{"formula": "hexagonal CaGe₂LaNi₄ (112̄0)", "sg": "P6̄m2", "case": "8.1 Å thick film", "xc": "r2SCAN+rVV10", "remark": "doubtful", "DOS within ~0.2 eV of EF [states/eV per atom]": 0.738}
{"formula": "orthorhombic AgBiBr₂S", "sg": "Cmcm", "case": "neutral Bi-on-Ag antisite defect, 30-atom simulation cell, with respect to the elemental phases", "xc": "rVV10", "remark": "doubtful", "E_f [eV]": 0.98}